- V2MnSi in Fm-3m: LDA (VWN) magnetic moment per atom 0.07 μB per atom
- Co2Ru in Amm2: DFT (LDA) (remark: doubtful) magnetic moment per atom 0.46 μB per atom
- CrNbCSi in R3m: DFT (r2SCAN) magnetic moment per atom 0.50 μB per atom
- B2CrZr2 in P4/mbm, under biaxial strain of +1% in the (001) plane: DFT-PBEsol (remark: not the ground state) magnetic moment per atom 0.17 μB per atom
- AsCr3F12 in Im-3m: PBE+U magnetic moment per atom 0.19 μB per atom
- AgAu3Mn4O12 in Im-3: PBE+U magnetic moment per atom 0.71 μB per atom
- Cu3Ni in Pm-3m, constrained to the PtCu3 lattice: DFT-PBEsol magnetic moment per atom 0.00 μB per atom
- CoMoS2Se2, ultrathin sheet, +1.5% in-plane uniaxial strain perpendicular to the shortest lattice vector: DFT-PBE magnetic moment per atom 0.16 μB per atom
- Ag2BiCr3O8 in R-3m: PBE+U magnetic moment per atom 0.56 μB per atom
- tau-MnAl in P4/mmm: DFT-PBEsol magnetic moment per atom 1.13 μB per atom
- Cr3F12Rb2Tl in R-3m: DFT (r2SCAN) magnetic moment per atom 0.50 μB per atom
- CrN3Ti2 in Immm, under biaxial strain of -1.6% in the (001) plane: DFT-PBEsol magnetic moment per atom 0.32 μB per atom
- Co4F3Li3O4 in I4/mmm, under biaxial strain of -2% in the (001) plane: DFT-PBE magnetic moment per atom 0.78 μB per atom
- Fe2Ni2PdPt3 in Pmm2, -1.6% strain applied along the [001] axis: DFT-PBEsol magnetic moment per atom 1.13 μB per atom
- CoLi4O6Te in C2: DFT (r2SCAN) magnetic moment per atom 0.25 μB per atom
- AuFePt2 in P4/mmm: DFT-PBE (remark: not the ground state) magnetic moment per atom 1.01 μB per atom
- O4TiV in Cmmm, +1.6% (100) biaxial strain, out-of-plane dimension fixed: DFT-PBEsol magnetic moment per atom 0.17 μB per atom
- CaCoO2 in P4/mmm, uniaxial [100] strain of +1.6%, laterally clamped: BLYP+U magnetic moment per atom 0.68 μB per atom
- Na4O7V2 in C2/m: PBE+U magnetic moment per atom 0.00 μB per atom
- FeNbO6Sn2 in P4/mmm, at 6 gigapascals: DFT-PBEsol (remark: doubtful) magnetic moment per atom 0.24 μB per atom
- Ir3O4 in Fd-3m: DFT (r2SCAN) magnetic moment per atom 0.00 μB per atom
- CoMnNi3Pd3 in Pmm2: DFT-PBE magnetic moment per atom 1.09 μB per atom
- Ca2Mn9O17Sr2 in C2: DFT (r2SCAN) magnetic moment per atom 1.23 μB per atom
- MnPtTe2 in Pmma, uniaxial [100] strain of +2%, laterally clamped: DFT (r2SCAN) (remark: doubtful: it relaxed to a cell whose proportions differ from the given one's by over 8%) magnetic moment per atom 1.09 μB per atom
- AlCo in P2/m: DFT (r2SCAN) magnetic moment per atom 0.33 μB per atom
- Mn2O4Zn in Imma, under biaxial strain of -1% in the (001) plane: DFT (LDA) magnetic moment per atom 0.29 μB per atom
- CoNiRu2 in P2/m: DFT-PBEsol (remark: doubtful) magnetic moment per atom 0.57 μB per atom
- rhombohedral Cr2Se3 in R-3, under biaxial strain of +1.2% in the (0001) plane: WC magnetic moment per atom 1.20 μB per atom
- Ba3V2P4O18 in P-1: PBE+U magnetic moment per atom 0.00 μB per atom
- Co2Fe2Mn in Fmmm, +2.25% (001) biaxial strain, out-of-plane dimension fixed: DFT-PBEsol magnetic moment per atom 2.10 μB per atom
- NiFBr in R3m: DFT (LDA) magnetic moment per atom 0.67 μB per atom
- Co3Fe2Ni3 in Pmmm, under biaxial strain of +1.5% in the (001) plane: DFT-PBEsol magnetic moment per atom 1.48 μB per atom